## MgSc4PdCu2 (space group R-3m)
DFT-r2SCAN results
density of states N(E) averaged over approximately EF ± 0.2 eV: 0.713 states/eV per atom

## TiSiO4 (space group P-421m), (001) surface, 11.4 Å film
DFT (LDA) results
calculated smallest direct gap: 1.549 eV